{"formula": "LuWO4Cl", "sg": "C2/m", "xc": "GGA-PBE", "enthalpy of formation [eV per atom]": -2.6}
{"formula": "Rb2Li3AlO4", "sg": "Ibam", "xc": "r²SCAN", "enthalpy of formation [eV per atom]": -2.2}
{"formula": "LuAgTe2", "sg": "P3m1", "xc": "r²SCAN+rVV10", "enthalpy of formation [eV per atom]": -1.0}
{"formula": "NaCdCrF5", "sg": "Pmmm", "xc": "r²SCAN+U", "enthalpy of formation [eV per atom]": -2.5}
{"formula": "Re4CoAl4", "sg": "I4mm", "xc": "r²SCAN", "enthalpy of formation [eV per atom]": -0.3}
{"formula": "K2VO(P2O7)", "sg": "P4bm", "xc": "r²SCAN+U", "enthalpy of formation [eV per atom]": -2.6}
{"formula": "Li5AgAs2", "sg": "P-6m2", "xc": "r²SCAN+rVV10", "enthalpy of formation [eV per atom]": -0.7}
{"formula": "U4NiSi3", "sg": "I4/mcm", "xc": "r²SCAN", "enthalpy of formation [eV per atom]": -0.4}